Calculated properties

CaMgSe2 [No. 166] by vdW-DF-C09 -> volume per atom 22.9 Å³ per atom